DFT results

Q: What does rev-vdW-DF2 give for RhCl(CO)2 adsorbed on Rh(111) precovered with 11.9 Al per nm² (1.01 nm² cell) (remark: a bond is so stretched that an adsorbate may be little more than its pieces; an adsorbed state may be short-lived; it may split as it lands; the search may have missed a lower arrangement of the layer)?
A: The shortest adsorbate-to-substrate Rh–Al bond distance is 2.50 Å, the shortest adsorbate-to-substrate Cl–Al bond distance is 2.22 Å, the d_max(Rh-C) within the adsorbate is 1.93 Å and the length of the C–O bond in the adsorbed state is 1.15 Å.

Task: estimate the one-shot HSE06 on r2SCAN+rVV10 orbitals and geometries result for a freestanding ZrO2 membrane with (100) faces and 6 cation layers, derived from the polar oIII polymorph (Pca2_1) (polar axis [001], HCl-covered surfaces (2 HCl/26 Å² each)) (remark: not checked against measurements; the bare film is only metastable).
Answer: binding energy per adsorbed HCl relative to the pristine film (negative for favorable binding) -1.110 eV